DFT results

crystal, symmetry, case, method, remark, result
antipolar orthorhombic Pbca HfO2 with a cerium cation fraction of 6.25%, -, "epitaxially strained to the (001) plane of the polar phase at 0% biaxial strain, in its own lowest-energy orientation, single Hf30Ce2O64 SQS", r²SCAN+rVV10, -, "cell volume normalised by the number of cation sites 33.31 Å³; σ∥ (mean in-plane stress, tensile positive) -0.6 GPa"
monoclinic HfO2, #14, "Ir replacing Hf (Ir_Hf), spin state with total moment 0 μB for defect charge +1 and 1 μB for defect charge 0", DD-r²SCAN, the spin is unsure; a lower electronic state was found; such values missed their lab check, "ΔE_rel at q = +1, initial geometry q = 0 1.46 eV; mean number of phonons emitted (Huang–Rhys factor) on relaxing in charge state +1 from the charge 0 geometry 35; effective vibrational quantum ħΩ at charge +1 along the generalized coordinate Q between charge states +1 and 0 37 meV; ΔE_rel at q = 0, initial geometry q = +1 1.51 eV; mean number of phonons emitted (Huang–Rhys factor) on relaxing in charge state 0 from the charge +1 geometry 58; effective vibrational quantum ħΩ at charge 0 along the generalized coordinate Q between charge states +1 and 0 23 meV"
"In-Ga-Zn oxide (amorphous, 1:1:2 metal atomic ratio)", -, "O atom (bonded to 2 Ga and 1 Zn; to 1 Ga and 2 Zn without the defect; 3.24 Å from the defect) at an O vacancy (charge +2; the missing O was bonded to 2 In and 2 Zn; nearest metals Zn at 2.0 Å, In at 2.4 Å, In at 2.4 Å, Zn at 3.0 Å and Ga at 3.4 Å)", DFT-r2SCAN, such values missed their lab check; a learned potential made the glass; includes a lasting rearrangement of the glass, NQCC C_Q for ¹⁷O 4.51 MHz; electric field gradient asymmetry parameter 0.68
low-density amorphous InGaZnO4 (4.75 g/cm³), -, "In atom (bonded to 6 O; to 4 O without the defect; 2.63 Å from the defect) at interstitial H (charge +1; as a hydroxyl; nearest metals Zn at 2.6 Å, In at 2.6 Å, In at 2.7 Å, Ga at 3.3 Å and Ga at 3.6 Å)", LAK on r²SCAN geometries, "such values missed their lab check, which had only other elements; a learned potential made the glass; includes a lasting rearrangement of the glass", ¹¹⁵In C_Q -158 MHz
gaseous In(vinyl)3, -, -, PBE0-D3(BJ), -, dipole moment μ 0.00 D; energy of the highest-lying occupied molecular orbital -7.31 eV; calculated energy difference between the LUMO and the HOMO 5.69 eV; ZPE 326.1 kJ mol⁻¹; standard entropy S° at 298 K 418 J/(mol K); harmonic IR peak position of the most intense band 1002 cm^-1
gas-phase dissociation AlMe(nPr) → Al(nPr) + CH3, -, -, r²SCAN-D4//ωB97X-D3(BJ), not checked against measurements, BDE(0 K) 2.05 eV
1L WSe2 covered by amorphous HfO2, -, Se atom (bonded to 3 W at 2.52 to 2.56 Å; 3.0 Å from the defect's centre; 1.8 Å into the monolayer WSe2 from the interface) at a Se vacancy (charge -2; 1.6 Å into the monolayer WSe2 from the interface) in a stack, PBEsol ΔSCF on HSE06+D3(BJ) geometries, atoms' shifts narrowly missed their lab check; one small model of the interface, core-level Se 3d binding-energy shift (relative to the mean line inside the monolayer WSe2 without the defect) -0.67 eV; initial-state part of the Se 3d shift (relative to the mean line inside the monolayer WSe2 without the defect) -0.68 eV; final-state (screening) part of the Se 3d shift (relative to the mean line inside the monolayer WSe2 without the defect) 0.01 eV
first transition state in the aqueous oxidation of the Si-Ge bond of SiH2(GeH3)-GeH3 (a cluster model of SiGe) by H2O2 with NH3, -, "3 further explicit waters, etchant at 1 mol/L, its parts already together, multistep oxidation; at this point: Si-O forms", B3LYP-D4/C-PCM, -, Si(central)–Ge(leaving) bond length 2.394 Å; magnitude of the imaginary vibrational frequency 78 cm^-1; forming Si–O bond distance 2.335 Å; angle θ between the incipient bond and the bond to the leaving group (LG) 79 degrees
single gas-phase pair of neutral Sc and Br atoms, -, "lowest-energy state found, zero impact parameter, as a function of c.m. collision energy", scalar-relativistic ωB97M-V, not checked against measurements, apsis of the collision at 1000 eV 0.543 Å; apsis of the collision at 3000 eV 0.3767 Å
reaction Ir(EtCp)(chd)* → Ir(cyclo[C(CHCH3)CHCHCHCH])(chd)* + H* on Ir(211), -, "chd: 1,3-cyclohexadiene", optB88-vdW//rev-vdW-DF2, this method puts whole depositions too far uphill, "surface reaction energy ΔE, each adsorbate in its own cell -1.23 eV"
methanol/Co(0001) adsorption system with a clean substrate surface, -, "molecular adsorption, coverage 1.19 nm⁻²", r²SCAN+rVV10, -, "shortest interfacial O-Co bond, adsorbate O to substrate Co 2.13 Å; largest change in C-O bond length on adsorption 0.020 Å; largest change in O-H bond length on adsorption 0.007 Å; largest change in C-H bond length on adsorption -0.004 Å"
polar orthorhombic (Pca21) ZrO2 with Ca on 3.12% of the cation sites and compensating vacancies on 1.56% of the O sites, -, "(001) film at -2% biaxial strain, one quasi-random Zr31CaO63 cell, single domain, axis 1 the long one and 3 along the polarization as counted from fluorite", DFT-PBEsol, not checked against measurements; functionals disagree widely, e33 -0.77 C/m²